DFT results

formula	symmetry	system	method	remark	result
CrPt6Cu	Fm-3m, #225	neutral vacant Cu site, 32-atom cell	DFT-PBEsol	doubtful	total magnetic moment per cell 8.52 μ_B
Al4P2AsSb	P3m1, #156	-	PBEsol+D3(BJ)	doubtful	average electron effective mass 0.36 m_0
A15 Nb3Te	-	-	BLYP	-	density of states within about 0.4 eV of the Fermi energy 0.611 states/eV per atom
AgSbSe	Pnma, #62	(010) face, 6.4 Å film	hybrid DFT (HSE06)	doubtful: it includes the strain energy of another functional's geometry	surface energy 0.24 J m-2
Cd3HgSe3Te	P3m1, #156	neutral interstitial Cd, 32-atom cell, from the pure elements	hybrid DFT (HSE06)	doubtful: it includes the strain energy of another functional's geometry	defect formation energy 0.96 eV
TaPt5	-	(110) film, about 14 Å thick ({311} on the underlying cubic axes), with Pd for the outermost Pt	HISS	-	calculated band gap 0.00 eV
CoPtCu2	I-4m2	(100) surface, 5.5 Å film	DFT-PBEsol	-	surface energy 2.15 J m-2
In4AlPSb4	Imm2	(010) surface, 11.2 Å film	HLE17	-	E_vac − E_CBM 4.74 eV
Nb2Rh9Zn	P4/mmm, #123	Ti substitutional on Nb, 12.5% Ti	DFT (r2SCAN)	-	density of states within about 0.4 eV of the Fermi energy 0.803 states/eV per atom
Cu9SbAs2S12	I-42m, #121	Ge substitutional on As, 1 in 4	DFT (LDA)	-	density of states within about 0.4 eV of the Fermi energy 0.313 states/eV per atom
Mo4S2SeTe5	P3m1, #156	-	r2SCAN+rVV10	-	length of lattice vector a 3.420 angstrom; c-axis length 27.23 angstrom
Bi2Sb2Ga2Te9	-	sheet	DFT (r2SCAN)	-	length of lattice vector a 4.264 angstrom; unit cell dimension b 11.31 angstrom; vertical height h between the lowest and highest atoms 7.962 angstrom
Y6FeTe2	P-62m, #189	Se substitutional on Te, 1 in 6	HSE12s	-	density of states within about 0.4 eV of the Fermi energy 0.732 states/eV per atom; spin polarization P close to the Fermi level 20.97 %; total magnetic moment per cell 4.84 μ_B; largest local spin magnetic moment μ_spin 3.441 μ_B
Mg2SnGeN4	Pmn21, #31	Pb substitutional on Sn, 1 in 4	BEEF-vdW	doubtful: it includes the strain energy of another functional's geometry	substitutional energy 1.79 eV
MgAlB4	P6/mmm, #191	Sn substitutional on Mg, 1 in 4	DFT-PBEsol	-	density of states within about 0.4 eV of the Fermi energy 0.110 states/eV per atom
EuGe2-type barium disilicide	-	-	WC	-	density of states within about 0.4 eV of the Fermi energy 0.324 states/eV per atom